First-principles data

With optB86b-vdW, we obtain for monoclinic Cu₂In₂Sb(100) surface (C2/m) (film thickness 17.2 Å) a work function of 4.2 eV.

With PBEsol, we obtain for a neutral Pt vacancy (12-fold site) in CaPt5Sb (P-1) (42-atom cell, from the pure elements) a defect formation energy of 0.6 eV.

With PBEsol, we obtain for CdHg3Se4 (P-43m) a volume of 29 Å³/atom.

With HSE06, we obtain for tetragonal In₄AlPAs₄ (I-4m2) a calculated band gap of 1.0 eV.

With PBEsol, we obtain for trigonal InAl₃N₂As₂(11-20) surface (P3m1) (film thickness 3.6 Å) a mean distance to the nearest neighbour of 2.056 Å, a distance between the film's outermost nuclei of 2.821 Å and a shortest distance between two atoms of 1.799 Å.

Calculations on a (10-10) film of MgRh2 (about 13 Å thick, with In for the outermost Mg) with HSE12s yield a calculated band gap of 0.0 eV.

Calculations on Au at the Ni position in cubic Ta₃Ni (Pm-3n) (substitution level 1/8) with BLYP (remark: doubtful: it includes the strain energy of another functional's geometry) yield a substitution energy of 0.4 eV.

With r2SCAN+D3(BJ)-ATM, we obtain for Pd at the vanadium position in CrVO4-type InVO₄ (substitution level 1/6) (remark: doubtful: it includes the strain energy of another functional's geometry) a substitution energy of 11.4 eV.